Crystal & Space group & Case & Method & Remark & Result \\
\hline
aq. reaction forming Sn(OH)$_3$(OOH) plus Sn(OH)$_3$(CH$_3$) from H$_2$O$_2$ plus Sn(OH)$_2$(CH$_3$)(OSn(OH)$_3$) & - & 1 molar in pure water, molecules treated as undissociated, explicit solvent omitted & r2SCAN-D4/SMD//B3LYP-D4 & checked against only a few measurements & free-energy change ΔG from reactants to products at 25 °C 11.4 kJ mol⁻¹ \\
clean TiN(100) & - & MoF6 adsorbed on a full inhibitor layer of aniline (bound by aniline → C6H6N* + ½ H2; 4.5 per nm²), less one molecule per cell,, 1.78 nm² supercell, gas pressure 10 Pa & transition-state theory on rev-vdW-DF2//r2SCAN+rVV10 & not checked against measurements; it binds more strongly between the inhibitors; the adsorbed precursor is ionized, so this holds only at about one per cell; with estimated vibrations & log10 of the equilibrium fractional coverage of the molecular (non-dissociated) precursor state at 400 °C, ignoring its reactions -4.1 \\
the reaction MoCp(CO)* → Mo(Cp)* + CO* on Mo(110) & - & - & harmonic transition-state theory on RPBE//rev-vdW-DF2 & - & base-10 logarithm of the per-site reverse rate constant in s⁻¹ at 300 °C and unit coverages 12.7 \\
bare (110) face of tungsten & - & reaction HfCp2Me2 → Hf(C5H5)2Me* + Me* (HfCp2Me2 = bis(cyclopentadienyl)dimethylhafnium) at a full inhibitor layer of butanal (bound by butanal → C4H7O* + ½ H2; 4.0 per nm²), 1.48 nm² supercell, gas pressure 10 Pa & transition-state theory on r2SCAN+rVV10 & not checked against measurements; from a constrained structure, not a true saddle; other bonds change too; the inhibitors move aside, over an unknown barrier; the top may be a constrained point on the way into the layer; with estimated vibrations & Arrhenius activation energy of the reaction from the adsorbed state at 250 °C 0.27 eV; log10(ν / s⁻¹) of the reaction out of the adsorbed state at 250 °C 12.1; log10(k/s⁻¹) from the adsorbed state at 250 °C 9.4; decadic logarithm of the reaction probability per incident molecule at 250 °C -4.5 \\
polar orthorhombic (Pca21) ZrO$_2$ with Er on 6.25% of the cation sites and compensating vacancies on 1.56% of the O sites & - & biaxially strained (-2%) (001) film, one Zr$_{30}$Er$_2$O$_{63}$ special quasi-random supercell, monodomain state, direction 1 the long axis and direction 3 the polar axis, with P measured from fluorite & r2SCAN+rVV10 & not checked against measurements & piezoelectric stress coefficient e$_{31}$ -0.42 C/m²; piezoelectric stress coefficient e$_{32}$ -1.97 C/m²; piezoelectric stress coefficient e$_{15}$ 0.03 C/m²; piezoelectric stress coefficient e$_{24}$ 0.84 C/m² \\
GaSb & F-43m & antiphase boundary on (110), under 3% tensile strain along the plane's normal, counting the work against that constant stress & r2SCAN & not checked against measurements & fault energy per unit area 191 mJ/m² \\
dried non-crystalline SiO$_2$ featuring exposed, strained Si sites and free OH groups at an areal density of 1.4 nm⁻² & - & MoCl5 adsorbed, cell footprint 1.45 nm² & transition-state theory on optB88-vdW//r2SCAN+rVV10 & not checked against measurements; one patch of a glass that a learned potential made; the slab has a lower form & Arrhenius activation energy of molecular desorption at 250 °C 0.91 eV; base-10 logarithm of the rate constant for desorption of the intact molecule in s⁻¹ at 150 °C 7.4; base-10 logarithm of the rate constant for desorption of the intact molecule in s⁻¹ at 250 °C 9.5; base-10 logarithm of the rate constant for desorption of the intact molecule in s⁻¹ at 350 °C 10.9; base-10 logarithm of the rate constant for desorption of the intact molecule in s⁻¹ at 450 °C 11.8 \\
β-Ga2O3 & C2/m & Fe on Ga's site, charge 0, spin 5/2, on the Ga site with 6 O at a mean 2.00 Å, about Cs symmetry, nucleus: Fe with 6 O at 1.96 to 2.12 Å, part of the defect and with the most spin & HSE06 & - & Voronoi spin population of the atom 4.311 electrons; integrated s spin density inside the atomic PAW sphere 0.013 electrons; p-projected spin magnetization within the atom's PAW sphere 0.021 electrons; d-orbital spin population in the atom's PAW sphere 4.239 electrons \\
reaction GaHFCl(g) + e⁻ → GaHF⁺(g) + Cl⁻(g) + e⁻ & - & - & B2GP-PLYP-D3(BJ)//ωB97X-D3(BJ) & not checked against measurements & thermochemical threshold E$_{th}$(0 K) 8.72 eV \\
clean anatase TiO$_2$(101) surface & - & ordered monolayer of the sulfonic acid C6H6O3S (R-SO3H → RSO3* + H*, R = phenyl, H* on a surface anion) & BEEF-vdW on rev-vdW-DF2 geometries & not checked against measurements; a small difference, which magnifies errors & differential reaction energy per molecule from 2.58 to 3.45 molecules/nm² (negative = favorable) -1.5 eV; differential reaction energy per molecule from 3.45 to 5.17 molecules/nm² (negative = favorable) 1.0 eV \\
dissociative electron ionisation of an isolated Sn(SiH$_3$)$_4$ molecule into Sn(SiH$_3$)$_3$⁺, neutral SiH$_3$ and 2 outgoing electrons & - & - & ωB97M-V//ωB97X-D3(BJ) & not checked against measurements & thermochemical threshold E$_{th}$(0 K) 9.52 eV \\
unsupported (011) nanosheet comprising 8 cationic layers of orthorhombic Pca21-HfO$_2$ & - & polar c axis, coverage of 3 HCl per 37 Å² on each face & r2SCAN+rVV10 & not checked against measurements; it may have no barrier to the lower form; sensitive to the arrangement of H; only metastable; the k-mesh can miss a band edge & electron affinity χ of the positively poled surface, referenced to the bulk conduction band minimum 2.89 eV; χ (bulk CBM, P⁻ surface) 3.48 eV \\
bare Co(0001) & - & HfCl4 adsorbed on a full inhibitor layer of 3-hexyne (bound by hexyne → C6H9* + ½ H2; 3.4 per nm²), 1.47 nm² cell & transition-state theory on r2SCAN+rVV10 & not checked against measurements; with estimated vibrations & base-10 logarithm of the rate constant for desorption of the intact molecule in s⁻¹ at 150 °C 12.8 \\
gas-phase reaction P(OEt)3 + NH3 → P(NH2)(OEt)2 + EtOH & - & - & CCSD(T)//PBE0-D3(BJ) & not checked against measurements; the barrier from the reactants' complex may be much higher & ΔH‡ (298 K), one step, relative to separated reactants 211.4 kJ mol⁻¹ \\
SiO$_2$/Si$_{0.75}$Ge$_{0.25}$(110) system with the in-plane lattice parameter fixed to that of Si & - & Si atom (bonded to 3 Si at 2.34 to 2.38 Å; 2.3 Å from the defect's centre; 2.5 Å into the Si0.75Ge0.25 from the interface) at a Si vacancy (charge -1; spin moment 1 μB; 4.5 Å into the Si0.75Ge0.25 from the interface) in a stack & PBEsol ΔSCF on HSE06 geometries & atoms' shifts narrowly missed their lab check; one small model of the interface; the frozen core made Si's shifts 12% too large in test molecules & Si 2p ΔBE (initial-state part, ref. mean BE inside Si$_{0.75}$Ge$_{0.25}$ without the defect) -0.89 eV; final-state contribution to the Si 2p binding-energy shift relative to the mean line inside defect-free Si$_{0.75}$Ge$_{0.25}$ -0.16 eV \\
bare RuAl(110) & - & C atom (bonded to O and Ru, and to 2 Ru and Al of the surface; one of 3 alike) of intact adsorbed tricarbonyl(2,3-dimethylbutadiene)ruthenium, coverage 1.00 per nm² & RPBE ΔSCF on r2SCAN+rVV10 geometries & not checked against measurements; at best metastable, as a reacted form is lower & shift in carbon 1s binding energy, after adding the work function of the surface without adsorbates, from that of carbon bonded to oxygen and ruthenium in Ru(dmbd)(CO)$_3$ vapor -2.74 eV \\
Ru(0001)-p(2×2)-O (θ = 1/4, hcp sites) & - & Cl atom (bonded to Zr, and to 2 Ru of the surface) of intact adsorbed ZrCl4, adsorbate coverage of 0.99 per nm² & PBEsol ΔSCF on r2SCAN+rVV10 geometries & not checked against measurements & chemical shift of the chlorine 2p3/2 binding energy relative to chlorine bonded to zirconium in ZrCl$_4$ vapour, corrected by adding the work function of the adsorbate-free surface -1.84 eV \\
iridium & Fm-3m & S substituting for Ir at the unstable stacking fault for 1/6[11-2] slip on (111) & RPBE on r2SCAN geometries & not checked against measurements; a lower structure may be missing & ΔE$_{seg}$ (site adjacent to the fault plane, nearest position, negative = segregation favored) -0.528 eV \\
zinc-blende aluminium arsenide & - & Sn substitutional on Al, defects of charge +1 at 1 × 10²⁰ cm⁻³, no scattering by free electrons or holes & r2SCAN + T-matrix and Boltzmann transport & this method missed its lab check on dopants that give free carriers; the defect's scattering is probably a little low & average phonon-defect relaxation rate 1/τ at 0.5 THz, force-constant change only 0.00090 ns⁻¹; average phonon-defect relaxation rate 1/τ at 1 THz, force-constant change only 0.026 ns⁻¹; average phonon-defect relaxation rate 1/τ at 1.5 THz, force-constant change only 0.19 ns⁻¹; average phonon-defect relaxation rate 1/τ at 2 THz, force-constant change only 0.93 ns⁻¹; average phonon-defect relaxation rate 1/τ at 3 THz, force-constant change only 17 ns⁻¹; average phonon-defect relaxation rate 1/τ at 4 THz, force-constant change only 7.1 ns⁻¹ \\
the gas-phase dissociation Rh(hfac)(CO) → Rh(hfac) + CO & - & hfac: hexafluoroacetylacetonato & PBE0-D3(BJ)//ωB97X-D3(BJ) & not checked against measurements; a ground state's spin is unsure & dissociation energy at 0 K 2.22 eV \\
neutral Mn atom interacting with a neutral Ag atom in vacuum & - & lowest-lying state found, unrestricted orbitals & scalar-relativistic r2SCAN & - & number of unpaired electrons (n$_α$ − n$_β$) at r = 0.6 Å 2; number of unpaired electrons (n$_α$ − n$_β$) at r = 0.7 Å 2; number of unpaired electrons (n$_α$ − n$_β$) at r = 0.8 Å 2; number of unpaired electrons (n$_α$ − n$_β$) at r = 0.9 Å 2; number of unpaired electrons (n$_α$ − n$_β$) at r = 1 Å 2; number of unpaired electrons (n$_α$ − n$_β$) at r = 1.1 Å 2 \\
substitutional F at the O site in amorphous InGaZnO$_4$ quenched at 3 K/ps & - & O site, originally CN = 3 with r(O–In) = 2.06, 2.09, 2.10 Å & DD-PBE0 & a learned potential made the glass; not checked against measurements; one site in one model & E$_{CBM}$ - E(+/-) 0.08 eV \\
the aqueous reaction H2O + Ga(OH)2(SbH2)(H2O) → Ga(OH)3(H2O) + SbH3 & - & undissociated molecules at 1 mol/L in pure water, no explicit solvent & LC-ωPBE-D3(BJ)/SMD//B3LYP-D4 & checked against only a few measurements & free-energy change ΔG from reactants to products at 25 °C -0.6 kJ mol⁻¹ \\
ruthenium monosilicide & Pm-3m & O atoms randomly occupying interstitial sites, c = 2.8/100 per lattice site & PBEsol & - & theoretical density 8.52 g/cm^3; volumetric strain with respect to the ideal crystal with an equal number of sites (error bar of at least 0.5 percentage points) 2.4 % \\
vacancy-compensated Si-doped Al$_{0.67}$Sc$_{0.33}$N in the layered hexagonal phase, kept flat, with 18.8% Si and 6.25% vacancies per cation site & - & fully relaxed, single Al$_{20}$Sc$_{16}$Si$_9$N$_{48}$ SQS & HSE06 on r2SCAN+rVV10 geometries & this method missed its lab check & calculated VBM–CBM gap (counting any defect levels) 2.5 eV \\
wurtzite-structure AlN containing 16.7 at.% calcium and 16.7 at.% hafnium relative to total cations & - & fully relaxed, single Al$_{32}$Ca$_8$Hf$_8$N$_{48}$ SQS & PBEsol & - & static dielectric tensor component ε$_{11}$ = ε$_{22}$ at constant strain (3 ∥ c) 10.27; static dielectric constant parallel to c at constant strain, ε$_∥$^S 13.26 \\
baddeleyite (zirconium(IV) oxide) & - & Si substitutional on Zr, charge +1, spin 1/2, about C1 symmetry, nucleus: O with 1 Si at 1.62 Å and 2 Zr at 2.17 to 2.19 Å, 2.73 Å from the atom with the most spin & r2SCAN on HSE06 geometries & in a test radical the isotropic part was over 25% off the all-electron value & ¹⁷O Fermi contact term -6.45 MHz; anisotropic part b of the ¹⁷O hyperfine interaction (A∥ = a$_{iso}$ + 2b) -3.49 MHz \\
gaseous MoCl4(NCMe)2 & - & NCMe: acetonitrile & PBE0-D3(BJ) & - & E(BS singlet) − E(triplet) 30.2 kJ mol⁻¹ \\
reaction Rh(acac)(cod)* + O* → Rh(cyclo[CH2CH2CHCHCH2CHCHCH])(acac)* + OH* on Rh(211) & - & acac: acetylacetonate, cod: 1,5-cyclooctadiene & harmonic transition-state theory on optB88-vdW//rev-vdW-DF2 & the same calculation in rev-vdW-DF2 missed its lab check on barriers; further bonds break past the saddle & log10 of the forward rate coefficient in s⁻¹ per surface site at 200 °C, for unit coverages of the reactants 0.3; log10 of the forward rate coefficient in s⁻¹ per surface site at 300 °C, for unit coverages of the reactants 2.5; log10 of the forward rate coefficient in s⁻¹ per surface site at 400 °C, for unit coverages of the reactants 4.1; base-10 logarithm of the per-site reverse rate constant in s⁻¹ at 300 °C and unit coverages -11.2 \\
3-layer stack of BN in Ab Bc Ca stacking & - & bottom-up stacking notation, uppercase anions, clamped-ion calculation with symmetric dual-gate doping and 300 K carriers & rev-vdW-DF2 & not checked against measurements; rough if the carriers fill a light pocket & Fermi level relative to the valence band maximum at a hole density of 3×10¹³ cm⁻² 0 meV; Fermi level relative to the valence band maximum at a hole density of 1×10¹³ cm⁻² 26 meV; Fermi level relative to the valence band maximum at a hole density of 0.3×10¹³ cm⁻² 54 meV \\
gaseous MgCl & - & name: magnesium monochloride & ωB97X-D3(BJ) & - & Mg–Cl distance 2.204 Å \\
Si–O hydrolysis (cluster: Si(OH)$_3$-OSi(OH)$_3$, model for: SiO$_2$, reagent and solvent: water) & - & in neat water with 2 additional explicit waters, associative route & r2SCAN-D4/SMD//B3LYP-D4 & this method missed its lab check; in ωB97M-V/SMD it lies below a neighboring minimum, so is no barrier from that side & Gibbs free energy change at 25 °C from the separated reactants to transition state 1 (Si-O bond-forming step) 50.3 kJ mol⁻¹; free energy of the hydrogen-transfer transition state TS2 with respect to the isolated reactants at 25 °C 67.7 kJ mol⁻¹ \\